Computed values

| compound | symmetry | system | theory | remark | result |
|---|---|---|---|---|---|
| AgCrTiS4 | P2/m | - | r²SCAN+rVV10 | - | m*$_{DOS}$,e 1.13 m₀; lightest principal electron mass 0.24 m₀; heaviest principal electron mass 17.93 m₀; energy separation to the next conduction band at the CBM 0.09 eV; m*$_{DOS}$,h 0.38 m₀; effective hole mass m$_{h}$* along the direction of smallest mass 0.14 m₀ |
| Cd$_{3}$Au$_{2}$KSb | P4/nmm | - | r²SCAN+rVV10 | - | smallest unscreened plasma frequency for any polarisation direction 1.36 eV; largest plasma energy ħω_p along any direction 5.10 eV; square root of the Fermi-surface average of v_F² 8.69 10⁵ m/s; ρλ 26.3 10⁻¹⁶ Ω m²; ρλ figure of merit along the optimum axis 18.7 10⁻¹⁶ Ω m²; worst-axis ρλ product 137.8 10⁻¹⁶ Ω m² |
| Li5Nb5W3O24 | P1 | - | r²SCAN | - | ΔH$_{f}$ -2.6 eV/atom |
| GaRhVLi | F$\bar{4}$3m | - | r²SCAN+rVV10 | - | ΔH$_{f}$ -0.5 eV/atom |
| LiSbTe2 | R-3m | - | r²SCAN+rVV10 | - | crystallographic density D$_{x}$ 5.68 g/cc; decomposition energy ΔE$_{d}$ (compound minus competing phases) 21 meV atom⁻¹; atomization energy per atom 2.86 eV/atom |
| Zn$_{2}$Ni$_{3}$Ca | P$\bar{6}$2m | - | r²SCAN | - | crystallographic density D$_{x}$ 6.56 g/cc; decomposition energy ΔE$_{d}$ (compound minus competing phases) -17 meV atom⁻¹; atomization energy per atom 3.42 eV/atom; N(E$_{F}$) 0.45 per eV per atom |
| CaHTeI | Pmn2$_{1}$ | - | r²SCAN+rVV10 | - | volume per atom 32 Å³ per atom |
| Mg$_{2}$Ba$_{2}$LiSb$_{3}$ | P6$_{3}$/mmc | - | r²SCAN+rVV10 | - | volume per atom 32 Å³ per atom |
| TiPd$_{2}$Te$_{2}$ | P$\bar{4}$m2 | - | GGA-PBEsol | without LO-TO splitting | highest-frequency Γ mode without LO–TO splitting 241 cm⁻¹ |
| RuSc$_{2}$ | I4/mmm | - | GGA-PBEsol | - | volume per atom 19 Å³ per atom |
| AlCdCl$_{4}$ | P$\bar{3}$ | - | r²SCAN | - | volume per atom 29 Å³ per atom |
| CoScSi$_{2}$ | Cmcm | compare: mixture | RPBE | - | V$_{RPBE}$ 15.31 Å³ per atom; RPBE enthalpy of formation ΔH$_{f}$ at 0 K -0.654 eV/atom |